Calculated properties

PBEsol gives Ta5C2N3 (R-3m) (at 8 GPa) a lattice parameter along the a axis of 3.092 Å, a c of 38.03 Å, a ρ of 15.36 g/cm^3, an avg. NN distance r$_{NN}$ of 2.171 Å and an average distance from the Ta site to its 6 nearest neighbors of 2.190 Å.